crystal, system, method, remark, result
an isolated pair of neutral Co and Zr atoms, "lowest electronic state found, head-on collision, by centre-of-mass energy", scalar-relativistic Hartree-Fock, not checked against measurements, distance of closest approach r0 at E = 10 eV 1.586 Å; distance of closest approach r0 at E = 30 eV 1.263 Å; distance of closest approach r0 at E = 100 eV 1.005 Å; distance of closest approach r0 at E = 300 eV 0.798 Å; distance of closest approach r0 at E = 1000 eV 0.596 Å; distance of closest approach r0 at E = 3000 eV 0.4147 Å
the 180° domain wall on (31-40) in wurtzite ZnO, "an IDB* with a kink every 3½ cells, whose step moves those kinks, at -4% biaxial strain across the polar axis", r²SCAN+rVV10, not checked against measurements, "DW energy 264.1 mJ/m²; barrier to domain-wall propagation by one step, whole wall moving together 111.4 mJ/m²; Ec for barrierless motion of the whole domain wall (0 K) 26 MV/cm; change in polarization across the domain wall 207.7 μC/cm²"
pair of neutral Mg and Br atoms in vacuum, "stationary Mg atom bombarded by Br at the stated lab energy, classical treatment, repulsive wall only, lowest state found", scalar-relativistic r²SCAN, not checked against measurements, nuclear contribution to the stopping cross section at 429 eV 513 eV Å²
wurtzite Zn0.67Mg0.33O with Ga on 12.5% of the cation sites and compensating vacancies on 6.25% of the cation sites, "stress-free, one quasi-random Zn23Mg16Ga6O48 cell, single domain", PBEsol, not checked against measurements, C11 177 GPa; C12 100 GPa; C13 89 GPa; C33 135 GPa; C44 39 GPa